Calculated properties

- TaNb2N3 in Cm: GGA-PBE density of states within about 0.2 eV of the Fermi energy 0.087 states/eV per atom
- SnMoSe4, 2D form, +2.4% uniaxial strain in its plane, at right angles to a shortest lattice vector, other dimensions held: GGA-PBE density of states within about 0.2 eV of the Fermi energy 0.355 states/eV per atom, uniaxial membrane stress (negative in compression) 1.336 N/m
- Mn2Co4GaPb in R-3m: GGA-PBE density of states within about 0.2 eV of the Fermi energy 0.455 states/eV per atom, spin polarization P close to the Fermi level 67.39 %, largest local spin magnetic moment μ_spin 2.928 Bohr magnetons
- PbGe in P3m1: SCAN density of states within about 0.2 eV of the Fermi energy 0.274 states/eV per atom
- Mg6InSn in P4/mmm: GGA-PBEsol density of states within about 0.2 eV of the Fermi energy 0.418 states/eV per atom
- BiSbTe3 in Cm: PBE+rVV10L (remark: doubtful) density of states within about 0.2 eV of the Fermi energy 0.048 states/eV per atom
- Cu2Mn2AsSb in P4mm: GGA-PBE (remark: not the ground state) density of states within about 0.2 eV of the Fermi energy 0.598 states/eV per atom, spin polarization P close to the Fermi level -38.45 %, largest local spin magnetic moment μ_spin 3.453 Bohr magnetons
- GeAs2CTe5 in P3m1: DFT-LDA (remark: doubtful) density of states within about 0.2 eV of the Fermi energy 0.158 states/eV per atom
- Ni3In2Bi2 in C2/m, +4.5% biaxial strain in the (100) plane: AM05 density of states within about 0.2 eV of the Fermi energy 0.594 states/eV per atom
- CrB-type CaSi, at 6 GPa: DFT-LDA density of states within about 0.2 eV of the Fermi energy 0.459 states/eV per atom
- Ti2IrPtSi4 in Pm, -0.5% uniaxial strain along [010]: r²SCAN+rVV10 density of states within about 0.2 eV of the Fermi energy 0.410 states/eV per atom
- SnPbSi6 in R3m, on the lattice of SnGeSi6: DFT-LDA density of states within about 0.2 eV of the Fermi energy 0.074 states/eV per atom
- Ca2Hf2GeCl5 in Immm: GGA-PBEsol (remark: doubtful) density of states within about 0.2 eV of the Fermi energy 0.258 states/eV per atom
- TaV2MoO6 in R3: GGA-PBEsol density of states within about 0.2 eV of the Fermi energy 0.416 states/eV per atom, spin polarization P close to the Fermi level 75.52 %, largest local spin magnetic moment μ_spin 1.481 Bohr magnetons
- AgCu5AlSn in R3m: RPBE density of states within about 0.2 eV of the Fermi energy 0.270 states/eV per atom
- PtNiCu2 in Pmm2: GGA-PBEsol density of states within about 0.2 eV of the Fermi energy 1.019 states/eV per atom, average Fermi velocity 2.683 10⁵ m/s, largest local spin magnetic moment μ_spin 0.252 Bohr magnetons